First-principles data

Crystal; Space group; Case; Functional; Result; lab value
AISe; C2/m; -; DFT-r2SCAN; average DOS within approximately ±0.4 eV of the Fermi level 0.276 states/eV per atom; -
TaPd(110) surface; P4/mmm; slab thickness = 11.8 Å; DFT-HSE06; calculated electronic band gap 0.00 eV; -
MoTe2; P63mc; sheet, 1 layer; HISS; ionization potential 5.33 eV; MoTe2 (P63/mmc): ionisation energy = 4.9 eV ((0001) face, photoemission)
Pd5In6; C2/m; point defect Ag(Pd) (site 3 of 3), substituted fraction x = 1/15; HISS; average DOS within approximately ±0.4 eV of the Fermi level 0.250 states/eV per atom; -